Computed values

Crystal & Case & Method & Remark & Result \\
\hline
otherwise Cl-covered Si(001)-2×1 & reaction GeH3Cl(g) → GeH3* + Cl* (dissociative adsorption) at the two atoms of one dimer (bare Si and bare Si), 2.36 nm² cell & RPBE//r²SCAN+rVV10 & not checked against measurements & adsorption energy before reaction (negative if bound) -0.17 eV; reaction energy (from the separated reactants to the product) -1.83 eV \\
α-cristobalite SiO2(101) with 4.9 single silanols per nm² & reaction O-HfCl3* + H2O → O-HfCl2(OH)* + HCl (co-reactant's ligand exchange; following O-H* + HfCl4 → O-HfCl3* + HCl; the grafted Hf is bonded to one O and one OH of the surface), 1.63 nm² cell & HSE06-D3(BJ)//r²SCAN+rVV10 & not checked against measurements & adsorption energy before reaction (negative if bound) -0.95 eV; reaction energy (from the separated reactants to the separated products) 0.32 eV; reaction energy (from the separated reactants to the separated products, at the best site found) 0.26 eV; reaction energy (from the separated reactants to the adsorbed products, before desorption) 0.10 eV; desorption energy of the gaseous product 0.22 eV \\
Si$_{0.5}$Ge$_{0.5}$(100)-(2×1) surface, each dimer atom capped by one H & etch step H2O2(g) → H2O (near the surface, with no covalent bond to it) + O (on the site's own Si and its neighbour Ge), with the surface's Si-Ge (the named bond) parted (the first reaction of H2O2 near the Si-Ge dimer bond of (*Ge)(*GeH)(*Si)SiH), at a site where one Si atom starts bonded to H at 1.49, Si at 2.36, Ge at 2.40, Ge at 2.45 Å, 1.22 nm² cell & rev-vdW-DF2//r²SCAN+rVV10 & not checked against measurements; one random arrangement of the alloy & adsorption energy before reaction (negative if bound) -0.23 eV; reaction energy (from the separated reactants to the product) -4.50 eV \\
Ge(110)-H surface & reaction SiCl4(g) + H* → SiCl3* + HCl(g) (exchange with a surface group; the two bonds swap partners) at a surface Ge atom, 1.36 nm² cell & HSE06-D3(BJ)//r²SCAN+rVV10 & not checked against measurements & adsorption energy before reaction (negative if bound) -0.42 eV; reaction energy (from the separated reactants to the separated products) 0.28 eV \\